{"formula": "Ge3SnS2Te2", "sg": "P4/mmm", "xc": "PET-OMAD-S (machine-learned potential)", "volume [Å³ per atom]": 24.1}